DFT results

Br$_{5}$Cs$_{2}$IMo (space group I4mm, no. 107), -1.5% biaxial strain in the (001) plane; DFT (PBEsol); lattice constant a: 7.559 Å; lattice parameter c: 10.73 Å; density: 4.811 g/cm³; mean nearest-neighbour (NN) spacing: 2.832 Å; shortest bond length from Cs to its first coordination sphere: 3.780 Å; distance from cesium to the furthest atom in its first coordination sphere: 3.797 Å
Au$_{2}$CdGeS$_{3}$Se (space group Cm, no. 8); SCAN; hole eff. mass (directional harmonic avg.): 0.446 m₀
AlC$_{2}$SnTi$_{6}$ (space group Fm-3m, no. 225); HISS; calculated bandgap: 0.00 eV
Mn$_{5}$Pd (space group P-3m1, no. 164); DFT (PBEsol) (remark: doubtful); atomic volume: 11.1 Å3/atom
SrCaMg4Al4N8 (space group P1), +1.5% biaxial strain in the (001) plane; hybrid DFT (HSE06); lattice constant a: 6.072 Å; cell length b: 6.083 Å; lattice parameter c: 6.542 Å; density: 3.320 g/cm³; mean nearest-neighbour (NN) spacing: 2.011 Å; shortest bond length from Sr to its first coordination sphere: 2.663 Å
La8As2Sb2SeS3 (space group C2/m); DFT (r2SCAN); average nearest-neighbor distance at the 6-coordinate As site: 3.066 Å
AlNF (space group C2/m), on the lattice of InNF; rVV10; calculated bandgap: 0.98 eV
AlGa$_{3}$O$_{8}$Zn$_{2}$ (space group R-3m, no. 166); revTPSS; hole eff. mass (directional harmonic avg.): 1.843 m₀